Calculated properties

amorphous Ga-Zn oxide (Ga:Zn = 1:2), O atom (neighbours Zn at 1.93 Å (which has 4 O), Zn at 1.94 Å (4 O), Zn at 1.96 Å (4 O), Zn at 2.05 Å (5 O); 2.56 Å from the defect) at an O vacancy (charge 0; the missing O was bonded to 1 Ga and 3 Zn; nearest metals Ga at 1.4 Å, Zn at 1.6 Å, Zn at 2.2 Å, Zn at 2.3 Å and Zn at 3.2 Å) by LAK with a full core hole on r2SCAN geometries (remark: such values missed their lab check; a learned potential made the glass) => E_onset(with defect) − E_onset(without defect) for the same atom's O K-edge absorption -0.13 eV, shift of the intensity-weighted mean energy of the O K-edge absorption vs. the same atom with the defect absent -0.14 eV
reaction Ni(iPr-dad)2* → Ni(CH3CH(CH3)NCHCHNC(CH3)CH3)(iPr-dad)* + H* on Al/Ni-terminated NiAl(110) precovered with 1.8 CH3CH(CH2)CH3 per nm², 1.64 nm² cell, iPr-dad: 1,4-diisopropyl-1,4-diazabutadiene by harmonic transition-state theory on RPBE//rev-vdW-DF2 (remark: any barrier to entering the layer is left out; may be too fast, as any rise to the separated fragments isn't counted) => log10 of the reactive sticking coefficient at 300 °C, neglecting site blocking by the layer -24.7
4H-SiC(0001), with one H on each top Si atom, recoil ejection of SiH from the surface, kick 50° from the outward normal at a random open azimuth to the group SiH as a whole, which has 3 Si-C bonds to the surface and whose Si lies 1.49 Å below the highest atom, 0.98 nm² cell at 0 K, one trajectory after a recoil of 14.91 eV by r2SCAN molecular dynamics => sphere-integrated magnetic moment on the SiH fragment after 105.82 fs 0.16 μB, sphere-integrated magnetic moment on the SiH fragment after 150.53 fs 0.28 μB, sphere-integrated magnetic moment on the SiH fragment after 213.66 fs 0.28 μB
w-indium(III) nitride, Y-for-In substitution, neutral charge state, isotropic average by PBEsol (partly with r2SCAN force constants) + T-matrix and Boltzmann transport (remark: the same calculation in r2SCAN missed its lab check; the host's gap nearly or wholly closes in this functional) => defect density threshold for 10% suppression of κph at room temperature 2.7e+19 cm⁻³, defect density threshold for 50% suppression of κph at room temperature 4e+20 cm⁻³
interfacial Ge in the Rh(111)/N-TiN(111) coincidence interface (N-terminated TiN), 1 solute per 1.00 nm², 16:13 surface unit cell match, twist angle 13.9°, TiN strain -0.4% and -0.4% by r2SCAN (remark: not checked against measurements; an idealized interface, with no sites tried inside the TiN) => segregation energy at the most stable site, relative to a substitutional site in bulk Rh (negative = favorable segregation) -0.23 eV
o-hafnium dioxide (Pca2_1), pair made of a F-for-O substitution and an Y-for-Hf substitution, charge +1, spin 1/2, on the O site with 3 Hf at a mean 2.10 Å, about C1 symmetry, nucleus: Hf with 7 O at 2.04 to 2.22 Å, 2.17 Å from the atom with the most spin by PBEsol on HSE06 geometries (remark: the electron may be partly the host's own; the isotropic part lacks core polarization) => isotropic hyperfine coupling constant of ¹⁷⁷Hf -14.7 MHz, dipolar ¹⁷⁷Hf hyperfine coupling constant T (A∥ = a_iso + 2T) 0.42 MHz
scandium mononitride (Fm-3m), mode I cleavage on (100), both surfaces Sc–N terminated, initial interplanar distance 2.25 Å at the cleavage plane by r2SCAN => unrelaxed E_sep (opening δ = 0.15 Å) 0.124 J/m², unrelaxed E_sep (opening δ = 0.3 Å) 0.398 J/m², unrelaxed E_sep (opening δ = 0.45 Å) 0.722 J/m², unrelaxed E_sep (opening δ = 0.6 Å) 1.043 J/m², unrelaxed E_sep (opening δ = 0.8 Å) 1.427 J/m², unrelaxed E_sep (opening δ = 1.05 Å) 1.815 J/m²
gas-phase dissociation P(SiMe3)Cl2⁺ → PCl2⁺ + SiMe3 by ωB97M-V//ωB97X-D3(BJ) (remark: not checked against measurements) => dissociation energy D_0 3.36 eV